MACE-MPA-0 (machine-learned potential) predicts that V2WCr3 in No. 65 has a heat of formation of -0.1 eV per atom. HSE06 gives φ-Mn3Al10 (remark: doubtful) a heat of formation of -0.1 eV per atom. SCAN+rVV10 predicts that a nanosheet of MgPSe3 has a heat of formation of -0.7 eV per atom. PET-OMat-S (machine-learned potential) gives HfNb2WN4 in No. 187 a heat of formation of -1.0 eV per atom. vdW-DF-cx gives Ba3Sr3Ca in P63/m (remark: doubtful: it includes the strain energy of another functional's geometry) a heat of formation of 0.2 eV per atom. MACE-MPA-0 (machine-learned potential) predicts that Cs2SeS2 in No. 36 has a heat of formation of -0.8 eV per atom. MACE-MPA-0 (machine-learned potential) predicts that Pt6Al3In5Si in R3 has a heat of formation of -0.6 eV per atom. PBEsol gives AgRh3NiPt4 in No. 42 a heat of formation of 0.1 eV per atom.